First-principles data

compound	symmetry	case	functional	remark	ionization energy [eV]
Cu2MoSe4 (copper molybdenum selenide)	-	two-dimensional (2D) nanosheet	rSCAN	-	5.50
Cu2GeO3(010) slab	Cc, no. 9	5.3 Å thin film	HISS	-	7.09
Hf2ZrS4Se2	C2	sheet, 2 layers	HSEsol	-	6.67
BeCdSe2 (beryllium cadmium selenide)	Pna21, no. 33	(100) surface plane, 13.5 Å thin film	r2SCAN	-	6.12
HgGaTeI	P3m1, no. 156	two-dimensional (2D) nanosheet, 2-layer	r2SCAN+D3(BJ)	doubtful	4.92
YScCSe(11-20) slab	R3m, no. 160	7.1 Å thin film	r2SCAN+rVV10	-	3.89
LiCl (lithium chloride)	P63/mmc, no. 194	(10-10) surface plane, 12.3 Å thin film	PBEsol	-	7.52
Mg2ZnN2	I4/mmm	(110) surface, 11.1 Å film	r2SCAN+D3(BJ)-ATM	-	4.47
Ge3SiC(010) slab	Cm, no. 8	3.7 Å thin film	HSE06	-	5.19
Ga3Al2NP4	-	(010) thin film, slab thickness of about 8 Å, indexed in the ordered cell, P atoms nearest the surface replaced with Sb	PBEsol	-	4.87
La3CuO6 (lanthanum copper oxide)	-	(110) thin film, slab thickness of about 10 Å, indexed in the ordered cell, O atoms nearest the surface replaced with S	HSEsol	-	6.38
MgMoF6 (magnesium molybdenum fluoride)	C2/m, no. 12	two-dimensional (2D) nanosheet, 2-layer	HSE03	-	7.53
ZnGeO3	Pnma	(001) surface, 7.5 Å film	LDA	-	7.14
CaMg2S3	Immm	(010) surface, 10.8 Å film	LDA	-	5.44
Ga6Se5S	Cm, no. 8	two-dimensional (2D) nanosheet, 1 monolayer	LDA	doubtful	6.08
Li2PbF6 (lithium hexafluoroplumbate)	P-31m, no. 162	(11-20) surface plane, 10.1 Å thin film	HISS	-	9.97